formula  symmetry  case  method  remark  result
zinc-blende CdS  #216  S-site Ge (Ge_S), 1-in-16 replacement  PBEsol  -  cell spin magnetic moment 2 μB; largest on-site spin moment 0.245 μB
rhombohedral Ca2Pt3Zn  #166  neutral N interstitial (N_i), pure-element reservoirs, 24-atom supercell  HSE06  doubtful: it includes the strain energy of another functional's geometry  E_f 2.25 eV
Sc3Ag2Ga4  C2/m  (001) surface, 21.8 Å film  PBEsol  -  specific surface energy 1.22 J/m^2
SnGeTe3  -  Ge-site Al (Al_Ge) in a sheet, 1-in-6 replacement  r2SCAN+SOC  -  work function φ 4.98 eV
Pb4SnSe3TeS  Pm  -  PBEsol  -  volumetric mass density 7.811 g/cc; ⟨dNN⟩ 2.966 Å; lattice constant a 7.460 Å; unit-cell edge length b 4.322 Å; c-axis lattice parameter 17.91 Å; angle between the a and c axes of the conventional cell 98.25 deg
In5Ga2P3Sb4  Cm  neutral In interstitial, 42-atom cell  PBEsol  doubtful  cell spin magnetic moment 0.101 μB; largest on-site spin moment 0.018 μB
Co3Ni2  R-3m  (10-11) surface, 8.5 Å film  r2SCAN  -  net magnetization 1.41 μB/atom
orthorhombic NbW  #65  (010) face, film thickness 11.3 Å  WC  -  electronic density of states near the Fermi level (within about 0.2 eV) 0.828 states/eV per atom